Computed values

At the ωB97M-V//ωB97X-D3(BJ) level, the HfF(OH) + F⁻ channel of DEA to gaseous HfF2(OH) (remark: not checked against measurements) shows a thermochemical threshold energy at 0 K of 3.21 eV.
According to r²SCAN+rVV10 with PBEsol's Born charges and ε∞, the perovskite modification of SrHfO3 (+1% biaxial strain in the (001) film plane, Pnma symmetry, pseudocubic axes a ≤ b, one domain, cell shape and volume fixed, 0 K) (remark: not checked against measurements) has a mean static permittivity of 29.6, a static permittivity normal to the film of 26.7, a static permittivity along a of 31.0, a static permittivity along b of 31.0 and a static permittivity along c of 26.7.
According to r²SCAN+rVV10, (dimethylamino)trimethylsilane adsorbed on 1 ML H(fcc)/Co(0001) (0.84 nm² surface unit cell) has a change in the cell's dipole moment on adsorption (positive if its positive end points outward) of 0.19 e Å, a change in work function on adsorption of -0.42 eV, a zero-point correction to the adsorption energy of 0.00 eV and a harmonic entropy of adsorption (250 °C, 1 bar) of -165 J/(mol K).
At the r²SCAN+rVV10//rev-vdW-DF2 level, the reaction CHCCH* → CHCC* + H* on Mo(111) (remark: not checked against measurements) shows a reaction energy (each species adsorbed separately) of -0.38 eV.
At the r2SCAN level, an O atom (bonded to 1 In, 2 Ga and 1 Zn; 3.75 Å from the defect) at an O vacancy holding one H (charge -1; as H on metal; the missing O was bonded to 2 In and 1 Zn; nearest metals In at 2.0 Å, In at 2.1 Å, Zn at 2.7 Å, Zn at 3.5 Å and In at 3.6 Å) in reduced-density amorphous InGaZnO4 (ρ = 5.53 g cm⁻³) (remark: such values missed their lab check; a learned potential made the glass; it may ionize in a larger cell; metals trap two of the electrons, and in HSE06 such forms are almost never as stable as charge +1) shows a quadrupole coupling C_Q of ¹⁷O of 4.70 MHz and a field-gradient asymmetry η of 0.33.
According to PBE0-D3(BJ)//ωB97X-D3(BJ), the gas-phase dissociative ionization e⁻ + WCp → W⁺ + Cp + 2 e⁻ (remark: not checked against measurements; a ground state's spin is unsure; a structure keeps a stray imaginary mode) has a thermochemical threshold energy at 0 K of 11.13 eV.
At the r2SCAN level, Ru substituting for Co at the Σ11 (113)[1-10] symmetric tilt grain boundary in fluorite CoSi2 (substituting for Co 3.6 Å from the boundary plane, one solute atom per 0.94 nm²) (remark: not checked against measurements) shows a segregation energy from a substitutional site in bulk CoSi2 (negative if bound) of -0.26 eV.
According to rev-vdW-DF2, cyclo[CCHCHCHCH] adsorbed on Si-terminated TaSi2(10-12) (remark: this method missed its lab check) has a formation energy (against CH4(g) and H2(g)) of 5.28 eV.
According to rev-vdW-DF2, silver incorporated at one Si lattice site 1.9 Å beneath the NbSi2(10-12) surface (Si-terminated) has a height of Ag above the clean surface's top atoms of -1.89 Å, a displacement of Ag from the lattice site of 0.09 Å, a distance from Ag to the nearest Si of 2.59 Å, a distance from Ag to the nearest Nb of 2.71 Å, a Bader charge of Ag of -0.57 e and a largest displacement of a host atom of 0.23 Å.
According to HSE06, amorphous indium gallium zinc oxide (In:Ga:Zn = 10:1:1 in atomic ratio) with interstitial hydrogen (site mean) (remark: a learned potential made the glass; not checked against measurements) has a lowest single-hop barrier (charge +1, the proton moves to another O) of 0.71 eV.
According to r²SCAN+rVV10, bilayer MoSe2 capped with a single layer of WSe2 in an AbA CaC AbA arrangement (stacking written from the bottom layer up, anion sites capitalized, lattice mismatch fully accommodated by strain) (remark: not checked against measurements) has a share of the conduction band minimum on layer 2 from the bottom of 60 % and a share of the conduction band minimum on layer 3 from the bottom of 8 %.
According to r2SCAN, a B_{Si} center in cobalt monosilicide (CoSi) [P213, no. 198] has a relaxation volume (216-site supercell) of -4.7 Å³, a distance from the defect atom to the nearest Co atom of 2.18 Å, a displacement of the B defect atom from the center of its site of 0.07 Å and a Bader charge of the B defect atom of -0.19 e.